Simulation summary

formula, space group, case, experiment, method, remark, result
silver aluminum sulfide, "P3m1, #156", +2.25% shear strain between [0001] and [11-20], -, vdW-DF3-opt2, -, energy relative to the unstrained cell 0.483 meV/atom; shear stress 0.468 GPa
scandium(III) selenide, "Pnma, #62", "+4.5% biaxial strain in the (001) plane, other dimensions held", unstrained Sc2Se3 (Fddd): band gap 2.13 eV, DFT-PBEsol, -, theoretical band gap 0.2 eV
RbGaBr3, "C2/m, #12", -, -, DD-r2SCANH, -, theoretical smallest direct gap 5.741 eV
Si2CGe, "Fmm2, #42", -1.6% uniaxial strain along [001], -, DFT-PBEsol, -, lowest optical phonon at the zone centre (negative if imaginary) 145.7 cm⁻¹
TiTaW4, "Cmmm, #65", -, -, WC, doubtful: it includes the strain energy of another functional's geometry, formation energy -0.1 eV per atom
Be4SeO3, P-43m, -, -, r2SCAN+D4, doubtful, hole mass (harmonic mean over directions) 0.749 m_e
Zr3TiSi4, Pm, -, -, r2SCAN+SOC, -, formation energy -0.9 eV per atom
Pt2MgGa, P4/mmm, -, -, WC, -, density of states within about 0.2 eV of the Fermi level 0.294 states/eV per atom; mean Fermi velocity 7.347 10⁵ m/s
Ba4O3, "P-43m, #215", "+3.6% biaxial strain in the (111) plane, other dimensions held", -, DFT-r2SCAN, -, theoretical band gap 0.2 eV
Au3GeS4, "I-42m, #121", -, -, r2SCAN+SOC, -, volume 22 Å³ per atom
In4N3As, Pm, -, -, DFT-PBEsol, -, volume 18 Å³ per atom
In5N2P2As, "R3m, #160", -, -, DFT-PBEsol, -, formation energy 0.1 eV per atom
Zr3SeS5, "R3, #146", +0.5% biaxial strain in the (0001) plane, -, PET-OMAD-S+D3(BJ) (machine-learned potential), -, "energy relative to the unstrained cell 0.506 meV/atom; mean in-plane stress, positive in tension 0.762 GPa"
LaYAuZn, "F-43m, #216", -, -, DFT-PBEsol, -, bulk modulus 71 GPa
NaBSiS4, "I-4, #82", -, -, HSE06+BSE, -, refractive index at 589 nm with excitons 2.463
CsCdP, "P-6m2, #187", -, -, DFT-HSE06, -, theoretical band gap 0.9 eV
In2GaF5, "I4mm, #107", "+2% uniaxial strain along [110], other dimensions held", -, r2SCAN+rVV10, -, "energy relative to the unstrained cell 0.483 meV/atom; uniaxial stress, positive in tension 0.403 GPa"
Cd2SnS2Te, P3m1, on the lattice of Pb2SnS2Te, -, DFT-r2SCAN, without LO-TO splitting, highest zone-center phonon 252 cm⁻¹
La2CuAuZn4Ge2, Amm2, -, -, HISS, -, theoretical band gap 0.0 eV
Mg2Sc6O, "Fm-3m, #225", -, -, optB88-vdW, -, volume 21 Å³ per atom
vacancy-ordered double perovskite Rb2TiCl6, Fm-3m, -, -, DFT-HSE06, -, theoretical band gap 3.6 eV
Ca2ScWO6, "C2/m, #12", -, -, HSE12+SOC, -, theoretical band gap 0.0 eV
La2FeAlO6, "I4/m, #87", +3% biaxial strain in the (001) plane, -, HLE17, not the ground state, magnetic moment 0.1 μB per atom
Rb2GaH5, "I4mm, #107", -, -, DFT-r2SCAN, -, formation energy -0.2 eV per atom
TaW2S4, C2/m, -, -, r2SCAN+D3(BJ), -, formation energy -0.8 eV per atom
bismuth oxytelluride, "I4/mmm, #139", +1% uniaxial strain along [001], -, TM, -, volume 20 Å³ per atom
Y3ScO, "Pm-3m, #221", -, -, DFT-PBEsol, -, phonon-limited resistivity at 300 K 55 μΩ cm
aluminum niobate, "P2/c, #13", -, -, MACE-MPA-0+D3(BJ) (machine-learned potential), -, volume 10 Å³ per atom
Ba2Li, I4/mcm, on the lattice of Ba2Zn, -, DFT-HSE06, without LO-TO splitting, highest zone-center phonon 239 cm⁻¹
Mg3STe2, "P-3m1, #164", -1% biaxial strain in the (10-10) plane, -, DD-r2SCANH, -, theoretical smallest direct gap 2.586 eV
Sc2PSe, "P4/mmm, #123", -, -, DFT-PBEsol, -, bulk modulus 100 GPa
zinc sulfide, "R3m, #160", +3% biaxial strain in the (0001) plane, "unstrained ZnS (zinc blende, F-43m): band gap 3.68 eV (direct, bulk)", DFT-HSE06, -, "theoretical smallest direct gap 3.001 eV; energy relative to the unstrained cell 16.42 meV/atom; mean in-plane stress, positive in tension 4.213 GPa"